Crystal  Symmetry  Case  Functional  Remark  Work function [eV]
Hf2PSe2  R-3m  sheet, 3 layers  rVV10  doubtful  5.22
MgLaY  -  (100) film, about 8 Å thick  DFT (r2SCAN)  -  2.88
trigonal In2ZnLa3 (10-10)  P-3m1  9.4 Å thick layer  DFT (r2SCAN)  -  3.13
orthorhombic YGeBi (001)  Cmcm  6.2 Å thick layer  DFT (r2SCAN)  doubtful  4.15
tetragonal Al3Nb5 (101)  I4/mcm  6.8 Å thick layer  DFT (PBEsol)  -  4.43
monoclinic In3Au6Sb2 (001)  P21/c  9.8 Å thick layer  DFT (PBEsol)  doubtful: the cells may differ in a second way, such as a distortion that only some of them made, so their differences needn't come from the stated change  4.46
tetragonal Mo2Nb (001)  I4/mmm  9.5 Å thick layer  DFT-LDA  -  4.21
rhombohedral nickel selenide  R-3m  nanosheet, number of layers: 3  r2SCAN+D3(BJ)  -  4.85
Mg2Sc2Pd  I4/mmm  (110) surface, 9.2 Å film  DFT (r2SCAN)  -  3.50
tetragonal ZnAu2Ca2 (100)  P4/mbm  7.3 Å thick layer  hybrid DFT (HSE06)  -  2.73
tetragonal uranium dibismuthide (100)  P4/nmm  4.4 Å thick layer  DFT (r2SCAN)  not the ground state  4.65
orthorhombic TiHfTe4 (110)  Imma  11.0 Å thick layer  DFT (PBEsol)  -  5.02
monoclinic Sn2Ga2In3 (110)  C2/m  9.1 Å thick layer  OFR2  -  3.88
orthorhombic NiPt2Ta (100)  Pmmn  6.6 Å thick layer  BLYP  -  4.43
orthorhombic Rh3MnSc2 (100)  Cmmm  4.4 Å thick layer  HSEsol  doubtful  4.05
tetragonal Mg2Ba3 (110)  P4/mmm  9.1 Å thick layer  DFT (PBEsol)  -  2.55
Sn3Ni2  -  slab cut parallel to the (0001) plane, with a thickness of about 11 Å  DFT (r2SCAN)  -  4.03
Heusler SnNiRh2 (110)  -  6.5 Å thick layer  hybrid DFT (HSE06)  doubtful  4.36
tetragonal MoZr2Mg (110)  P4/mmm  7.2 Å thick layer  HSE12s  -  4.05
tetragonal Ni2RuW (100)  I-4m2  7.4 Å thick layer  hybrid DFT (HSE06)  -  4.63
orthorhombic Cu5AgNi2 (110)  Pmm2  4.2 Å thick layer  hybrid DFT (HSE06)  -  4.78
orthorhombic NiRhNb (010)  Amm2  7.2 Å thick layer  DFT (PBEsol)  -  4.42
trigonal Ga3NiCo2 (10-10)  P-3m1  3.5 Å thick layer  DFT (r2SCAN)  doubtful  4.45
Cs2VCl4Br2  I4/mmm  (101) surface, 11.9 Å film  DFT (PBEsol)  -  5.20
tetragonal AlNiTi2 (100)  I4/mmm  6.2 Å thick layer  HSEsol  -  4.15
Rh4Pt5Zn  P4/mmm  (110) surface, 5.8 Å film  DFT (PBEsol)  -  5.39
Y5RuIr4  P4/mmm  (110) surface, 9.6 Å film  DFT (r2SCAN)  -  3.64
tetragonal RhFeSrAs2 (100)  I-4m2  7.9 Å thick layer  r2SCAN+rVV10  -  3.87
trigonal Mo2VTiN4 (11-20)  P3m1  4.2 Å thick layer  r2SCAN+SOC  -  3.77
tetragonal SnV (001)  I4/mmm  7.4 Å thick layer  DFT (PBEsol)  -  4.43
hexagonal TiZrAs2 (11-20)  P63mc  5.5 Å thick layer  DFT (PBEsol)  -  4.14
tetragonal Ni8Ru (100)  I4/mmm  11.2 Å thick layer  hybrid DFT (HSE06)  doubtful: the cells may be in different spin or electronic states, so their differences needn't come from the stated change  4.19